Computed values

| formula | space group | method | result |
|---|---|---|---|
| Ba$_{2}$IrZn$_{3}$Sn$_{4}$ | P$\bar{4}$m2 | r²SCAN | Sn 5s PDOS per atom integrated over occupied states 1.7; centre of gravity of the occupied Sn 5s states with respect to the Fermi energy -7.45 eV; Sn 5p PDOS per atom integrated over occupied states 3.4; centre of gravity of the occupied Sn 5p states with respect to the Fermi energy -2.76 eV |
| (C$_{6}$H$_{10}$N$_{2}$)Cl$_{2}$ | P$\bar{1}$ | r2SCAN+rVV10 | C 2p PDOS per atom integrated over occupied states 2.8; VBM-referenced center of mass of the occupied C 2p partial DOS -4.55 eV; H 1s PDOS per atom integrated over occupied states 0.6; VBM-referenced center of mass of the occupied H 1s partial DOS -6.46 eV; N 2p PDOS per atom integrated over occupied states 3.9; VBM-referenced center of mass of the occupied N 2p partial DOS -7.60 eV |
| Eu$_{3}$GaP$_{3}$ | Cmce | r2SCAN+rVV10 | P 3p PDOS per atom integrated over occupied states 3.8; centre of gravity of the occupied P 3p states with respect to the Fermi energy -2.80 eV |
| Li$_{2}$PbZrF$_{8}$ | I$\bar{4}$ | r²SCAN | F 2p PDOS per atom integrated over occupied states 5.6; VBM-referenced center of mass of the occupied F 2p partial DOS -2.82 eV |
| Sr$_{4}$Pd$_{2}$Al$_{3}$ | C2/m | r²SCAN | Pd 4d PDOS per atom integrated over occupied states 9.5; centre of gravity of the occupied Pd 4d states with respect to the Fermi energy -3.48 eV; Al 3p PDOS per atom integrated over occupied states 2.7; centre of gravity of the occupied Al 3p states with respect to the Fermi energy -2.07 eV |
| CaNi2Zn4 | I4/mmm | r²SCAN | Ni 3d PDOS per atom integrated over occupied states 9.0; centre of gravity of the occupied Ni 3d states with respect to the Fermi energy -1.57 eV; Zn 3d PDOS per atom integrated over occupied states 10; centre of gravity of the occupied Zn 3d states with respect to the Fermi energy -7.47 eV |
| Ba$_{3}$Dy$_{2}$O$_{5}$Cl$_{2}$ | I4/mmm | r²SCAN | Ba 5p PDOS per atom integrated over occupied states 5.9; VBM-referenced center of mass of the occupied Ba 5p partial DOS -11.31 eV; Dy 5d PDOS per atom integrated over occupied states 1.4; VBM-referenced center of mass of the occupied Dy 5d partial DOS -1.94 eV; O 2p PDOS per atom integrated over occupied states 5.1; VBM-referenced center of mass of the occupied O 2p partial DOS -1.25 eV |
| Zr$_{2}$V$_{2}$FeCo | Amm2 | r²SCAN | Co 3d PDOS per atom integrated over occupied states 7.8; centre of gravity of the occupied Co 3d states with respect to the Fermi energy -2.36 eV |
| TlCuHfTe$_{2}$Se | Cmcm | r2SCAN+rVV10 | Tl 6s PDOS per atom integrated over occupied states 1.9; VBM-referenced center of mass of the occupied Tl 6s partial DOS -5.41 eV; Tl 6p PDOS per atom integrated over occupied states 1.1; Cu 3d PDOS per atom integrated over occupied states 9.7; VBM-referenced center of mass of the occupied Cu 3d partial DOS -2.74 eV; Hf 5d PDOS per atom integrated over occupied states 2.8 |
| KBaAg$_{2}$Te$_{4}$ | I4mm | r2SCAN+rVV10 | K 3p PDOS per atom integrated over occupied states 6.0; centre of gravity of the occupied K 3p states with respect to the Fermi energy -13.98 eV; Ag 4d PDOS per atom integrated over occupied states 9.9; centre of gravity of the occupied Ag 4d states with respect to the Fermi energy -4.03 eV; Ba 5p PDOS per atom integrated over occupied states 6.0; centre of gravity of the occupied Ba 5p states with respect to the Fermi energy -13.39 eV |
| LaCu$_{6}$In$_{6}$ | Immm | r²SCAN | In 5s PDOS per atom integrated over occupied states 1.2; centre of gravity of the occupied In 5s states with respect to the Fermi energy -5.80 eV; In 5p PDOS per atom integrated over occupied states 2.3; centre of gravity of the occupied In 5p states with respect to the Fermi energy -3.43 eV |
| MnSnRuO$_{6}$ | P4$_{2}$nm | r2SCAN+U | Mn 3d PDOS per atom integrated over occupied states 4.8; VBM-referenced center of mass of the occupied Mn 3d partial DOS -5.19 eV; Sn 5s PDOS per atom integrated over occupied states 0.6; VBM-referenced center of mass of the occupied Sn 5s partial DOS -7.89 eV; Sn 5p PDOS per atom integrated over occupied states 0.8; VBM-referenced center of mass of the occupied Sn 5p partial DOS -5.75 eV |